Computed values

- L12 ScGa3 (space group Pm-3m), r2SCAN structure: HSE06 G/A (ballistic) across (001) 0.811 ×10¹⁵ S/m², G/A (ballistic) across (110) 0.807 ×10¹⁵ S/m², G/A (ballistic) across (111) 0.788 ×10¹⁵ S/m²
- LuNi (space group Pnma, No. 62), r2SCAN-relaxed structure, b < c < a: LAK G/A (ballistic) across (111) 0.579 ×10¹⁵ S/m²
- Al4LuNi (space group Cmcm, No. 63), r²SCAN geometry, a < c < b setting: GGA-PBEsol G/A (ballistic) across (111) 0.536 ×10¹⁵ S/m²
- CaCu2Ge2 (space group I4/mmm, No. 139), crystal structure from r2SCAN: HSE06 G/A (ballistic) across (001) 0.690 ×10¹⁵ S/m², G/A (ballistic) across (100) 0.539 ×10¹⁵ S/m², G/A (ballistic) across (110) 0.541 ×10¹⁵ S/m², G/A (ballistic) across (101) 0.571 ×10¹⁵ S/m², G/A (ballistic) across (111) 0.555 ×10¹⁵ S/m²
- In3Mg (space group Pm-3m, No. 221): GGA-PBEsol (remark: not checked against measurements) G/A (ballistic) across (001) 0.798 ×10¹⁵ S/m², G/A (ballistic) across (110) 0.814 ×10¹⁵ S/m², G/A (ballistic) across (111) 0.799 ×10¹⁵ S/m², orientation-averaged ballistic conductance per unit area 0.806 ×10¹⁵ S/m²
- La2PbZn5 (space group Cmcm, No. 63), r²SCAN geometry, a < c < b setting: HSE06 G/A (ballistic) across (001) 0.263 ×10¹⁵ S/m², G/A (ballistic) across (100) 0.372 ×10¹⁵ S/m², G/A (ballistic) across (010) 0.182 ×10¹⁵ S/m², G/A (ballistic) across (110) 0.363 ×10¹⁵ S/m², G/A (ballistic) across (101) 0.353 ×10¹⁵ S/m², G/A (ballistic) across (011) 0.248 ×10¹⁵ S/m²
- Ga2Hf (space group I4_1/amd, No. 141), crystal structure from r2SCAN: GGA-PBEsol G/A (ballistic) across (001) 0.342 ×10¹⁵ S/m², G/A (ballistic) across (100) 0.460 ×10¹⁵ S/m², G/A (ballistic) across (110) 0.468 ×10¹⁵ S/m², G/A (ballistic) across (101) 0.456 ×10¹⁵ S/m², G/A (ballistic) across (111) 0.467 ×10¹⁵ S/m²
- C54 TiGe2 (space group Fddd), r2SCAN structure, axes a < b < c: HSE06 G/A (ballistic) across (001) 0.469 ×10¹⁵ S/m², G/A (ballistic) across (100) 0.553 ×10¹⁵ S/m², G/A (ballistic) across (010) 0.479 ×10¹⁵ S/m², G/A (ballistic) across (110) 0.534 ×10¹⁵ S/m², G/A (ballistic) across (101) 0.526 ×10¹⁵ S/m², G/A (ballistic) across (011) 0.516 ×10¹⁵ S/m²